With rev-vdW-DF2, we obtain for the reaction HfN* → Hf* + N* on Hf/N-terminated HfN(100) (remark: the program warned about an electronic state) a TS Hf···N distance (bond cleavage) of 2.97 angstrom, a modulus of the imaginary harmonic frequency of the transition structure on a rigid slab of 41 1/cm, a Q_ads^TS (Bader, net) of -0.94 e and a ZPE correction to the forward barrier of -0.03 eV.